Calculated properties

crystal  system  functional  remark  result
SiH2Br2 adsorbed on Sc/Si-terminated ScSi(010) (axes c < a < b)  -  RPBE//rev-vdW-DF2  the same calculation in rev-vdW-DF2 missed its lab check on binding energies; an adsorbate has partly split; some starts fell apart, so it may be short-lived  harmonic free energy of adsorption at 10 Pa (200 °C) -0.99 eV; harmonic free energy of adsorption at 10 Pa (300 °C) -0.74 eV; harmonic free energy of adsorption at 10 Pa (400 °C) -0.50 eV
ZnO (zinc monoxide)  S at the O position next to N at the O position, in its lowest form at each charge  r2SCAN  not checked against measurements  relaxation volume (charge +1, Fermi level at the valence band top) 14.5 Å³; relaxation volume (charge +1, Fermi level at the conduction band bottom) 16.1 Å³; slope of the formation energy with tensile biaxial strain in the (001) plane (charge +1, Fermi level at the valence band top) -61 meV/%; slope of the formation energy with tensile strain under uniaxial stress along [100] (charge +1, Fermi level at the valence band top, minimum over orientations) -80 meV/%; slope of the formation energy with tensile strain under uniaxial stress along [100] (charge +1, Fermi level at the valence band top, maximum over orientations) 72 meV/%
a shorted capacitor of polar (Pca21) Hf0.5Zr0.5O2 (111) between Ru(0001) electrodes  6 cation planes thick, ordered alloy, hcp Ru strained to fit the film, abrupt single-domain model, polarization counted from cubic fluorite, with Mo in place of all the outermost cations and 1 O added for each outermost cation at its top interface, at the bottom electrode  r²SCAN+rVV10  this method missed its lab check; rough, as the potential in the film isn't linear; includes any change in the interface's bonding  change in the electron barrier on polarization switching (pointing away from the electrode minus toward it) -0.11 eV; effective screening length -0.014 Å
Cp adsorbates on NiAl(100) with Al termination  1.49 nm² cell  RPBE//rev-vdW-DF2  not checked against measurements; a forced packing, past saturation  mean formation energy per adsorbate (5.4 per nm², against CH4(g) and H2(g)) 7.06 eV
non-crystalline In-Mg-Zn oxide with In, Mg and Zn in a 3:1:2 molar ratio  -  r2SCAN  a learned potential made the glass; not checked against measurements  share of Zn atoms with coordination number 3 3 %; share of Zn atoms with coordination number 4 71 %; share of Zn atoms with coordination number 5 25 %; share of Zn atoms with coordination number 6 1 %
(0001) face of beta-Si3N4 bearing, per square nanometer, 6.0 F and 6.0 NH, then modified by adsorption of 1.3 HF per square nanometer  1.50 nm² cell  r²SCAN+rVV10  a rebuilt layer, which a real surface needn't reach  number of broken back bonds in the cell 3
silicon-doped GeO2 in the rutile (P42/mnm) structure (Si on 4.17% of Ge sites, 1.5×10²¹ Si atoms per cm³)  periodic array of neutral dopants, at the undoped r2SCAN lattice, no spin-orbit coupling  TASK on r²SCAN geometries  not checked against measurements  band velocity relative to the undoped band's (corrected for the array's band folding, conduction band, at the level that one electron per dopant would reach) 0.98; spectral weight kept by the unfolded band (conduction band, at the level that one electron per dopant would reach) 99 %; share of the band on Si (conduction band, at the level that one electron per dopant would reach) 0.6 %; share of the band on the replaced atom before doping (conduction band, at the level that one electron per dopant would reach) 2.4 %
HfO2-on-germanium system with (001) substrate orientation  Ge atom (bonded to 1 P at 2.40 Å and 3 Ge at 2.44 to 2.47 Å; bonded to the added P; 1.9 Å into the Ge from the interface) at a Ge dangling bond (backed by two Ge and one O) with P in place of the Ge (charge 0; 0.3 Å into the Ge from the interface) in a stack  HSE06  one small model of the interface; includes a wider rearrangement of the stack  intrinsic-atomic-orbital (IAO) charge of Ge (ground state) -0.06 e
the reaction IrCl(CO)3* → Ir(CO)3* + Cl* on Al/Ir-terminated IrAl(110) precovered with 15.6 Ir per nm²  1.02 nm² cell  rev-vdW-DF2  this method missed its lab check on clean surfaces' barriers  energy of the transition state relative to the gas-phase reactant -3.95 eV
amorphous In-Ga-Zn oxide (In:Ga:Zn = 5:1:6)  O atom (of a hydroxyl; neighbours In at 2.18 Å (which has 5 O), In at 2.22 Å (6 O), In at 2.55 Å (6 O); H at 0.971 Å; 0.97 Å from the defect) at interstitial H (charge +1; as a hydroxyl; nearest metals In at 2.6 Å, In at 2.7 Å, In at 2.7 Å, Zn at 2.9 Å and Ga at 2.9 Å)  r2SCAN  such values missed their lab check; a learned potential made the glass; includes a lasting rearrangement of the glass  quadrupole coupling C_Q of ¹⁷O -5.90 MHz; field-gradient asymmetry η 0.70
W(110) with 0.9 F per nm² on its terrace  etch step *WO + *F → WOF(g) (the W is an adatom, and takes F from the terrace), 1.13 nm² cell  r²SCAN+rVV10  not checked against measurements; the open-shell product is less sure  desorption energy of the gaseous product (from its lowest adsorbed form found) 6.48 eV
4H-carborundum  Cd at the Si position, 4H polytype, charge -2, on the Si site with 4 C at 1.88 to 1.89 Å, atom: Si with 4 C at 1.81 to 1.91 Å, 3.1 Å from the defect  PBEsol ΔSCF on r²SCAN geometries  such values missed their lab check; the frozen core may make Si's shifts 10 to 20% too large  core-level Si 2p binding-energy shift (relative to the same site in the perfect crystal) -0.97 eV; core-level Si 2p binding-energy shift (relative to the mean over Si's sites in the perfect crystal) -0.95 eV